DFT results

We ran r2SCAN+rVV10+SOC on neutral V_{Ga} (5-fold site) in La2Rh4ZnGa3 in P-4m2, No. 115 (relative to the pure elements, supercell of 30 atoms) (remark: doubtful: it includes the strain energy of another functional's geometry) and found that its formation energy is 2.69 eV.

We ran r2SCAN meta-GGA on neutral V_{Al} (site 1 of 3) in Co4PtAl5 in P4/mmm, No. 123 (relative to the pure elements, supercell of 40 atoms) and found that its formation energy is 3.75 eV.

When a film with its surfaces parallel to the (100) planes of PtZn3 (thickness ≈ 8 Å, Pd substituted for the outermost Pt) is calculated with DFT (PBEsol) (remark: doubtful), the electronic DOS in a window of about ±0.2 eV centered on the Fermi energy is 0.273 states/eV per atom.

When a free-standing 2D crystal of indium monotelluride in R-3m, No. 166 (thickness of 3 layers) is calculated with r2SCAN+D3(BJ), the cleavage energy is 0.25 J/m2.

We ran PET-MAD-S 1.6 (machine-learned potential) on SrY2F8 in C2/m and found that its atomic volume is 13.2 A^3/atom.

When a neutral Nb-on-Rh antisite in Nb2RhAl3 in P63/mmc (36-atom cell) is calculated with TASK, the electronic DOS in a window of about ±0.4 eV centered on the Fermi energy is 0.544 states/eV per atom.

When a Pd4Ag(10-11) slab in R-3m, No. 166 (4.8 Å slab) is calculated with HSE06 hybrid DFT (remark: doubtful: it includes the strain energy of another functional's geometry), the surface energy σ is 1.37 J/m2.

When neutral Cu_{i} in CsCaMnCl6 in C2, No. 5 (relative to the pure elements, supercell of 27 atoms) is calculated with HSE06 hybrid DFT (remark: doubtful: it includes the strain energy of another functional's geometry), the formation energy is -1.75 eV.

We ran HSE06 hybrid DFT on a Ni2AgIn2(11-20) slab in P-3m1, No. 164 (8.6 Å slab) and found that its electron work function is 4.40 eV.

When BeTlCl3 in C2/m, No. 12 is calculated with HSE06 hybrid DFT, the atomic volume is 27.3 A^3/atom.

When the (001) surface of CeRu4Sn6 in I-42m (14.6 Å film) is calculated with HSE06 hybrid DFT (remark: doubtful), the electron work function is 4.66 eV.

When an ordered GaP0.5Sb0.5(11-20) slab in P3m1, No. 156 (6.1 Å slab) is calculated with HSE06 hybrid DFT, the computed direct band gap is 1.186 eV.

We ran DFT-LDA on As substituting for Si (3-fold site) in Hf3Ni2Si4 in C2/m (1 in 12) (remark: doubtful: it includes the strain energy of another functional's geometry) and found that its substitution energy E_sub is 0.94 eV.

We ran r2SCAN meta-GGA on Pd_{Rh} in EuRhAl4Si2 in P4/mmm, No. 123 (sublattice concentration 1/4) and found that its substitution energy E_sub is 0.69 eV.

We ran HSE06 hybrid DFT on Cl_{Br} (2-fold site) in TlPbBr3 in Cmcm, No. 63 (sublattice concentration 1/18) and found that its substitution energy E_sub is -0.21 eV.

We ran DFT (PBEsol) on neutral O_{i} in Ti2PtAl3 in Imma, No. 74 (relative to the pure elements, supercell of 24 atoms) and found that its formation energy is -2.70 eV.